DFT-r2SCAN run on half-Heusler NdPdBi finished: formation energy = -1.07 eV per atom